DFT results

ωB97M-V//ωB97X-D3(BJ) gives gaseous Be(OH)⁻ (anion of: hydroxoberyllium) a ground-state multiplicity of 1. ωB97M-V//ωB97X-D3(BJ) gives gaseous FeCp⁺ (cation of: (cyclopentadienyl)iron) a ground-state multiplicity of 5. ωB97M-V//ωB97X-D3(BJ) predicts that gaseous PtO3 (name: platinum trioxide) has a ground-state multiplicity of 3. ωB97M-V//PBE0-D3(BJ) predicts that gaseous [NiCl2]2 (remark: spin-contaminated; a ground state's spin is unsure) has a spin multiplicity of the ground state of 1. ωB97M-V//ωB97X-D3(BJ) gives gaseous RhCp(PF3)⁺ (cation of: (cyclopentadienyl)(trifluorophosphine)rhodium) a ground-state multiplicity of 2. ωB97M-V//ωB97X-D3(BJ) predicts that gaseous InMe(NEtMe)⁻ (anion of: (ethylmethylamido)(methyl)indium) has a ground-state multiplicity of 1. ωB97M-V//ωB97X-D3(BJ) predicts that gaseous CrH (name: chromium monohydride) has a ground-state multiplicity of 6. ωB97M-V//ωB97X-D3(BJ) gives gaseous OsOF2⁻ (anion of: difluorooxoosmium) a ground-state multiplicity of 2. ωB97M-V//ωB97X-D3(BJ) gives gaseous Ta(OH)2 (name: dihydroxotantalum) (remark: a ground state's spin is unsure) a ground-state multiplicity of 2. ωB97M-V//ωB97X-D3(BJ) predicts that gaseous Fe(CO)3(NH3)⁻ (anion of: amminetricarbonyliron) (remark: spin-contaminated) has a ground-state multiplicity of 2. ωB97M-V//ωB97X-D3(BJ) gives gaseous NbMe3⁻ (anion of: trimethylniobium) a ground-state multiplicity of 4. ωB97M-V//PBE0-D3(BJ) predicts that gaseous Cu(hfac)2(NH3) (hfac: hexafluoroacetylacetonato) has a spin multiplicity of the ground state of 2. ωB97M-V//PBE0-D3(BJ) gives gaseous Sb(OH)2 a spin multiplicity of the ground state of 2. ωB97M-V//ωB97X-D3(BJ) gives gaseous RuH⁻ (anion of: ruthenium monohydride) (remark: spin-contaminated) a ground-state multiplicity of 3. ωB97M-V//ωB97X-D3(BJ) gives gaseous MoO2(OiPr)⁻ (anion of: isopropoxodioxomolybdenum) a ground-state multiplicity of 1. ωB97M-V//ωB97X-D3(BJ) gives gaseous MnI(CO)⁻ (anion of: carbonyliodomanganese) (remark: spin-contaminated) a ground-state multiplicity of 4. ωB97M-V//ωB97X-D3(BJ) gives gaseous Rh(MeCp)⁻ (anion of: (methylcyclopentadienyl)rhodium) a ground-state multiplicity of 4. ωB97M-V//ωB97X-D3(BJ) predicts that gaseous MoFCl (name: chlorofluoromolybdenum) has a ground-state multiplicity of 5. ωB97M-V//ωB97X-D3(BJ) gives gaseous CuH(dmap)⁺ (rearranged, cation of: (1-dimethylamino-2-propoxo)hydridocopper) a ground-state multiplicity of 1. ωB97M-V//ωB97X-D3(BJ) gives gaseous TiCl2(OEt)⁻ (anion of: dichloro(ethoxo)titanium) a ground-state multiplicity of 3. ωB97M-V//ωB97X-D3(BJ) predicts that gaseous CoFCl⁻ (anion of: chlorofluorocobalt) has a ground-state multiplicity of 3. ωB97M-V//ωB97X-D3(BJ) gives gaseous Nb(NtBu)F⁻ (anion of: (tert-butylimido)fluoroniobium) (remark: a ground state's spin is unsure) a ground-state multiplicity of 4. ωB97M-V//ωB97X-D3(BJ) predicts that gaseous P(SiH3) (name: (silyl)phosphorus) has a ground-state multiplicity of 3. ωB97M-V//ωB97X-D3(BJ) gives gaseous Co(SiH2Cl)Cl(CO)3 a ground-state multiplicity of 2.